First-principles data

LAK on r2SCAN geometries gives a Zn atom (neighbours O at 1.91, 1.92 and 2.01 Å; H at 1.77 Å; nearest metal Zn at 3.13 Å; 1.77 Å from the defect) at an O vacancy holding two H (charge +1; as two H on metals; the missing O was bonded to 1 Ga and 2 Zn; nearest metals Zn at 1.8 Å, Ga at 2.2 Å, Zn at 2.5 Å, Zn at 3.3 Å and Ga at 3.7 Å) in low-density amorphous InGaZnO4 (5.53 g/cm³) (remark: a learned potential made the glass; the structure isn't a minimum in HSE06; the isotropic part lacks core polarization; this form is never the stable one in HSE06) an isotropic ⁶⁷Zn hyperfine coupling constant of -33.0 MHz, a ⁶⁷Zn hyperfine tensor eigenvalue closest to zero of -21.0 MHz, a ⁶⁷Zn hyperfine principal value (intermediate in magnitude) of -32.4 MHz and a ⁶⁷Zn HFC tensor principal value of greatest magnitude of -45.6 MHz.
HSE06 on r2SCAN geometries gives a Zn atom (neighbours O at 1.92, 1.96, 1.97 and 2.06 Å; nearest metal Zn at 2.77 Å; 4.67 Å from the defect) at an O vacancy (charge +1; the missing O was bonded to 4 Zn; nearest metals Zn at 1.8 Å, Zn at 2.0 Å, Zn at 2.2 Å, Zn at 2.7 Å and Zn at 3.6 Å) in amorphous GaZnO_x (Ga/Zn = 1/5) (remark: not checked against measurements; a learned potential made the glass; the isotropic part lacks core polarization; this form is never the stable one in HSE06) an isotropic ⁶⁷Zn hyperfine coupling constant of 7.5 MHz, a ⁶⁷Zn hyperfine tensor eigenvalue closest to zero of 7.1 MHz, a ⁶⁷Zn hyperfine principal value (intermediate in magnitude) of 7.2 MHz and a ⁶⁷Zn HFC tensor principal value of greatest magnitude of 8.3 MHz.